At the r2SCAN meta-GGA level, monoclinic MgGeN₂ in Cm shows a CBM effective mass of 0.24 m_0.